Simulation summary

We ran r²SCAN+rVV10 on Rb2NbCl6 in Fm-3m, #225 and found that its electron effective mass is 2.70 m_e. When Cu2CoSeO6 in P-1, #2 is calculated with r²SCAN+U, the electron effective mass is 4.80 m_e. When Na3Ho2SbSe6 in C2/m is calculated with r²SCAN+rVV10, the electron effective mass is 0.85 m_e. When PtO2 in R-3m is calculated with r²SCAN+rVV10, the electron effective mass is 0.98 m_e. When CsSr2Cr2F11 in I4/mmm, #139 is calculated with r²SCAN+U, the electron effective mass is 5.00 m_e. When C4H10ClN in Pnma, #62 is calculated with r²SCAN+rVV10, the electron effective mass is 1.10 m_e. When MnPtHfO6 in P42nm is calculated with r²SCAN+U, the electron effective mass is 1.40 m_e. When PdTeO3 in P2_1/m, #11 is calculated with r²SCAN+rVV10, the electron effective mass is 0.66 m_e. We ran DFT (r2SCAN) on Sr2InO3F in P4/nmm, #129 and found that its electron effective mass is 0.38 m_e. We ran r²SCAN+rVV10 on K3CeNp2Te6 in C2/m and found that its electron effective mass is 31.00 m_e. We ran r²SCAN+rVV10 on HgCdS2 in P3m1, #156 and found that its electron effective mass is 0.09 m_e. When FrHS2O6F2 in C2/c, #15 is calculated with DFT (r2SCAN), the electron effective mass is 0.53 m_e.